Calculated properties

Sb2AlNAs2 (P-3m1) by DFT-PBEsol -> elastic constant C33 147.2 GPa, elastic constant C44 38.96 GPa, VRH Poisson's ratio 0.342, speed of sound (longitudinal, polycrystalline) 4.768 km/s, polycrystalline transverse sound velocity 2.337 km/s, Debye temperature from elastic constants 294.4 K
TiV2NbO8 (P2/m) by SevenNet-l3i5 (machine-learned potential) -> average volume per atom 11.1 Å^3/atom